HSE06 gives lithium sulfide (Li2S) [#71] (ε_biaxial = +3.6%, strain plane (110)) a computed largest gap near EF of 4.247 eV and a computed energy separation between the highest filled and lowest empty states of 4.247 eV.
PBE0@PBE gives zinc-blende GaN [F-43m] a computed largest gap near EF of 3.671 eV and a computed energy separation between the highest filled and lowest empty states of 3.671 eV. Experimentally, it has a band gap of 3.28 eV (zincblende, 0 K).